Calculated properties

Formula & Space group & Functional & Remark & Result \\
\hline
tetragonal Hf$_2$ZrSnO$_8$ & I$\bar{4}$2m, tetragonal & PBEsol & - & lowest optical phonon frequency at Γ (imaginary shown as negative) 52.25 1/cm; average high-frequency dielectric constant 5.218; isotropically averaged refractive index n(λ → ∞) 2.284; signed birefringence (n$_ε$ − n$_ω$) -0.095 \\
orthorhombic RuIrCo & Pmm2, orthorhombic & PET-OMat-S (machine-learned potential) & - & lowest optical phonon frequency at Γ (imaginary shown as negative) 83.88 1/cm \\
trigonal SrW$_2$O$_6$ & P$\bar{3}$1m, trigonal & PET-OMAD-S (machine-learned potential) & - & lowest optical phonon frequency at Γ (imaginary shown as negative) -123.2 1/cm \\
Co3Pt4Cu & P4/mmm & MACE-MPA-0 (machine-learned potential) & - & lowest optical phonon frequency at Γ (imaginary shown as negative) 52.60 1/cm \\
Sr3MgO & Pm-3m & vdW-DF2 & - & lowest optical phonon frequency at Γ (imaginary shown as negative) 84.86 1/cm \\
monoclinic Pd$_6$Au$_5$Cd & P2/m, monoclinic & r2SCAN & - & lowest optical phonon frequency at Γ (imaginary shown as negative) 39.11 1/cm \\
tetragonal BaCuPS$_4$ & I$\bar{4}$, tetragonal & SevenNet-l3i5 (machine-learned potential) & - & lowest optical phonon frequency at Γ (imaginary shown as negative) 32.60 1/cm \\
orthorhombic ordered Hf$_{0.5}$Zr$_{0.5}$Mg$_2$ & Immm, orthorhombic & MACE-MPA-0 (machine-learned potential) & - & lowest optical phonon frequency at Γ (imaginary shown as negative) 31.31 1/cm \\
rhombohedral BaIrRh$_2$In$_4$ & R$\bar{3}$m, rhombohedral & HSE06 & - & lowest optical phonon frequency at Γ (imaginary shown as negative) 67.65 1/cm \\
trigonal Fe$_5$Pb & P$\bar{3}$m1, trigonal & PET-OMat-S (machine-learned potential) & - & lowest optical phonon frequency at Γ (imaginary shown as negative) 111.2 1/cm \\
orthorhombic ZrTaNb$_6$ & Amm2, orthorhombic & MACE-MPA-0 (machine-learned potential) & - & lowest optical phonon frequency at Γ (imaginary shown as negative) 94.86 1/cm \\
La2Co4GeSb3 & P-4m2 & SevenNet-0 (machine-learned potential) & - & lowest optical phonon frequency at Γ (imaginary shown as negative) 47.49 1/cm \\
tetragonal ordered Lu$_4$FeIn$_{0.5}$Ga$_{2.5}$ & I4/mmm, tetragonal & PET-OMat-S (machine-learned potential) & - & lowest optical phonon frequency at Γ (imaginary shown as negative) 43.75 1/cm \\
Co6InO8 & Fm-3m & MACE-MPA-0 (machine-learned potential) & - & lowest optical phonon frequency at Γ (imaginary shown as negative) -272.0 1/cm \\
orthorhombic Mg$_4$Co & Ibam, orthorhombic & EAM (force field) & doubtful: it relaxed to a cell whose proportions differ from the given one's by over 8% & lowest optical phonon frequency at Γ (imaginary shown as negative) 31.91 1/cm \\
orthorhombic Pb$_2$TiSnO$_6$ & Pmm2, orthorhombic & PBEsol & - & lowest optical phonon frequency at Γ (imaginary shown as negative) -32.16 1/cm; average high-frequency dielectric constant 6.482; isotropically averaged refractive index n(λ → ∞) 2.546 \\
Fe2MnNi4 & Imm2 & PET-OMat-S (machine-learned potential) & - & lowest optical phonon frequency at Γ (imaginary shown as negative) 94.45 1/cm \\
orthorhombic ordered TiBr$_{2.5}$Cl$_{0.5}$ & Amm2, orthorhombic & rVV10 & - & lowest optical phonon frequency at Γ (imaginary shown as negative) 50.22 1/cm \\
hexagonal RbTaBr$_3$ & P6$_3$/mmc, hexagonal & PET-OMat-S (machine-learned potential) & - & lowest optical phonon frequency at Γ (imaginary shown as negative) -132.9 1/cm \\
tetragonal KSrSb & P4/nmm, tetragonal & LDA & - & lowest optical phonon frequency at Γ (imaginary shown as negative) 28.38 1/cm; energy at which optical absorption first reaches 10 per micrometre 1.738 eV; R at 589 nm 33.74 %; 589 nm refractive index 3.545; imaginary refractive index (589 nm) 0.862; 193 nm refractive index 0.859 \\
BaNiPb3 & I4mm & SevenNet-l3i5 (machine-learned potential) & - & lowest optical phonon frequency at Γ (imaginary shown as negative) 32.63 1/cm \\
Ba2WTiO6 & Fm-3m & HSE06 & - & lowest optical phonon frequency at Γ (imaginary shown as negative) 127.7 1/cm \\
tetragonal BaSrCa$_2$Bi$_2$O & I4mm, tetragonal & SevenNet-l3i5 (machine-learned potential) & - & lowest optical phonon frequency at Γ (imaginary shown as negative) 41.51 1/cm \\
PbHgS2 & P3m1 & WC & - & lowest optical phonon frequency at Γ (imaginary shown as negative) 36.67 1/cm \\